Simulation summary

HSE06+D3 predicts that orthorhombic OsB$_2$ (No. 59) has a bulk modulus of 358 GPa. Experiment gives it a bulk modulus of 365 GPa.